formula	symmetry	theory	energy to promote an f electron to empty band states (Hubbard-I limit) [eV]
Eu2InKS4	I-42m	GGA-PBEsol	2.0
CeRu4Sb12	Im-3	GGA-PBEsol	2.7
EuHf(BO3)2	R-3	GGA-PBEsol	3.4
Yb3O4Br	Cmcm	GGA-PBEsol	7.6
AgAs2Sm	Pnma	GGA-PBEsol	6.0
RbNdBeO3	P63/mmc	GGA-PBEsol	6.0
CMo2Si2Sm	P4/mmm	GGA-PBEsol	5.5
NdMg2Pt3In3	Amm2	GGA-PBEsol	4.7
O4VYb	F-43m	GGA-PBEsol	6.7
SiSmZn	P6_3/mmc	GGA-PBEsol	5.2
CsEuO3Zn	Cmcm	GGA-PBEsol	8.0
AsEuPd	P6_3/mmc	GGA-PBEsol	0.3
cubic perovskite CsF3Yb	Pm-3m	GGA-PBEsol	3.2
SmBiO	P4/nmm	GGA-PBEsol	6.7
YbOI	P4/nmm	GGA-PBEsol	7.8
As2EuO7Rb	R3	GGA-PBEsol	8.4
Bi2ScU3Te3	P63/mcm	GGA-PBEsol	0.9
Tm2In	P63/mmc	GGA-PBEsol	4.7
Ga2Yb	P6_3/mmc	GGA-PBEsol	0.3
Eu2ZnH4Br2	C2	GGA-PBEsol	2.5
AsPtU	P6_3/mmc	GGA-PBEsol	3.6
B2Np	P6/mmm	GGA-PBEsol	4.7
S3Tm2	R-3	GGA-PBEsol	5.9
Ni7Yb2	R-3m	GGA-PBEsol	5.3
BaEu2HfO6	C2/m	GGA-PBEsol	7.5
O4SbYb	I4_1/amd	GGA-PBEsol	6.9
EuLaO2Se	I4mm	GGA-PBEsol	8.0
ClO4P2Yb	Imma	GGA-PBEsol	8.5
RbEuO2	R-3m	GGA-PBEsol	7.5
EuBO3	Pnma	GGA-PBEsol	8.7
A-type Eu2O3	-	GGA-PBEsol	7.6
Sm3SnC	Pm-3m	GGA-PBEsol	5.3